First-principles data

With DFT-HSE06, we obtain for the oxygen-vacancy–fluorine complex near the interface of Al2O3-capped GaN(0001) (interface 1, GaN (0001) (Ga face)/amorphous Al2O3, d = 2.7 Å into the Al2O3) (remark: one site in one model; includes a wider rearrangement of the stack; a lower structure may be missing; not checked against measurements) a F passivation (binding) energy vs. interstitial F at 5.2 Å depth in amorphous Al2O3, E_F − E_V = 0 in GaN, positive if bound of 0.24 eV, a F binding energy (positive if bound) relative to interstitial F 5.2 Å into amorphous Al2O3, Fermi level at mid-gap of GaN of 0.24 eV and an energy gained by binding F, relative to interstitial F 5.2 Å into a-Al2O3, for E_F at the GaN conduction-band edge of 0.24 eV.